Calculated properties

2H-molybdenum ditelluride (space group P6₃/mmc), 2D sheet, 3 layers by PBE (remark: doubtful) -> hole effective mass m_h* harmonically averaged over directions 1.970 m_0
scandium gallium oxide (ScGaO₃) (space group C2/m) by PBEsol (remark: doubtful) -> hole effective mass m_h* harmonically averaged over directions 1.432 m_0
Hf2PS2Cl (space group Pm) by rev-vdW-DF2 (remark: doubtful: the gap is so narrow that the bands may be inverted) -> hole effective mass m_h* harmonically averaged over directions 0.465 m_0
Ge2Si2N4SO (space group Cm) by PBEsol+D3 (remark: doubtful) -> hole effective mass m_h* harmonically averaged over directions 1.465 m_0
yttrium scandium indium nitride (YScInN₃) (space group P3m1) by r2SCAN (remark: doubtful) -> hole effective mass m_h* harmonically averaged over directions 0.436 m_0
SrCa₃Hf₂Sn₂O₁₂ (space group P4̄) by PBEsol (remark: doubtful) -> hole effective mass m_h* harmonically averaged over directions 1.855 m_0
HfSn5C6 (space group P31m) by PBE -> hole effective mass m_h* harmonically averaged over directions 0.408 m_0
ordered In₀.₅Ga₀.₅S (space group P3m1) by PBE+D3(BJ) -> hole effective mass m_h* harmonically averaged over directions 0.299 m_0
Ta5NbO15 (space group P1) by r²SCAN+D3(BJ)-ATM -> hole effective mass m_h* harmonically averaged over directions 2.223 m_0
CdZn₃Se₂Te₂ (space group Cmm2) by r2SCAN -> hole effective mass m_h* harmonically averaged over directions 0.245 m_0
Cs₅AgSe₂S (space group Cm) by PBEsol -> hole effective mass m_h* harmonically averaged over directions 2.211 m_0
SnSiO4 (space group C2) by PBE+D3 (remark: doubtful) -> hole effective mass m_h* harmonically averaged over directions 6.918 m_0
Pb₂SnGeS₄ (space group Pm) by optB88-vdW -> hole effective mass m_h* harmonically averaged over directions 0.573 m_0
r-boron nitride (space group R3m), 2D sheet, 3 layers by rev-vdW-DF2 -> hole effective mass m_h* harmonically averaged over directions 1.073 m_0
Ge₂CSi₃N₈ (space group Pm) by r2SCAN -> hole effective mass m_h* harmonically averaged over directions 1.159 m_0
SrCa₃Pb₂Ti₂O₁₂ (space group P4̄) by PBE (remark: doubtful) -> hole effective mass m_h* harmonically averaged over directions 4.342 m_0
Ga10P8SbAs (space group Pm) by RPBE -> hole effective mass m_h* harmonically averaged over directions 0.206 m_0
Ga2AlInS6 (space group R3) by PBEsol -> hole effective mass m_h* harmonically averaged over directions 0.600 m_0, Voigt–Reuss–Hill shear modulus 34.63 GPa, Young's modulus (Voigt–Reuss–Hill average) 92.28 GPa, highest Gamma-point phonon wavenumber of the calculated cell 367.7 cm⁻¹, mixing enthalpy with respect to R3̄ GaAlS₃ and R3̄ GaInS₃ 13.02 meV atom⁻¹, Poisson's ratio (Voigt–Reuss–Hill average) 0.332
MgCd2Se2S (space group P21) by PBEsol -> hole effective mass m_h* harmonically averaged over directions 0.359 m_0, mixing enthalpy with respect to Cmc21 Cd₃Se₂S and Cmc21 Mg₃Se₂S 5.228 meV atom⁻¹
CdPb3O4 (space group P4mm), sheet, 2 layers by r²SCAN+rVV10 -> hole effective mass m_h* harmonically averaged over directions 0.655 m_0
In₃GaSe₃S (space group Pm) by LDA (remark: doubtful: the gap is so narrow that the bands may be inverted) -> hole effective mass m_h* harmonically averaged over directions 0.079 m_0
SiSSe (space group P3m1), sheet, 3 layers by r²SCAN+rVV10 -> hole effective mass m_h* harmonically averaged over directions 0.402 m_0
B1 barium sulphide by optB88-vdW -> hole effective mass m_h* harmonically averaged over directions 0.559 m_0
orthorhombic germanium monosulfide (space group Pnma), 2D sheet, 3 layers by rev-vdW-DF2 -> hole effective mass m_h* harmonically averaged over directions 1.868 m_0